Computed values

Crystal  Space group  Case  Method  Result
Sr2ScGaO5  Ima2  -  an independent-particle absorption spectrum (r2SCAN, shifted to HSE06's gap)  sub-direct-gap refractive index n(589 nm) 1.88; calculated blueshift of the optical absorption onset from the electronic band gap 0.62 eV; birefringence value (Δn) at λ = 589 nm 0.028; RI at 589 nm 1.882
orthorhombic perovskite cadmium titanate  Pnma  gap: HSE06, wavelength: 589, thickness: 500  r2SCAN with independent particles and HSE06's gap, at 589 nm  sub-direct-gap refractive index n(589 nm) 2.46; optical birefringence at λ = 589 nm (provided ħω is below the direct bandgap) 0.021
BaYCuS3  Cmcm  gap: HSE06, wavelength: 589, thickness: 500  r2SCAN with independent particles and HSE06's gap, at 589 nm  sub-direct-gap refractive index n(589 nm) 2.537; optical birefringence at λ = 589 nm (provided ħω is below the direct bandgap) 0.085
PbSb2O6-type calcium metaantimonate  -  gap: G0W0, wavelength: 589, thickness: 500  r2SCAN with independent particles and G0W0's gap, at 589 nm  sub-direct-gap refractive index n(589 nm) 1.78; optical birefringence at λ = 589 nm (provided ħω is below the direct bandgap) 0.061
LiGaO2  Pna21  gap: G0W0, wavelength: 589, thickness: 500  r2SCAN with independent particles and G0W0's gap, at 589 nm  sub-direct-gap refractive index n(589 nm) 1.69; optical birefringence at λ = 589 nm (provided ħω is below the direct bandgap) 0.011
orthorhombic tin tungstate  -  gap: own, wavelength: 589, thickness: 500  r2SCAN with independent particles and r2SCANh's gap, at 589 nm  sub-direct-gap refractive index n(589 nm) 2.72; optical birefringence at λ = 589 nm (provided ħω is below the direct bandgap) 0.324
Li7TaO6  R3  gap: HSE06, wavelength: 589, thickness: 500  r2SCAN with independent particles and HSE06's gap, at 589 nm  sub-direct-gap refractive index n(589 nm) 1.814; optical birefringence at λ = 589 nm (provided ħω is below the direct bandgap) 0.036
monoclinic LuAM  -  gap: HSE06, wavelength: 589, thickness: 500  r2SCAN with independent particles and HSE06's gap, at 589 nm  sub-direct-gap refractive index n(589 nm) 1.86; optical birefringence at λ = 589 nm (provided ħω is below the direct bandgap) 0.022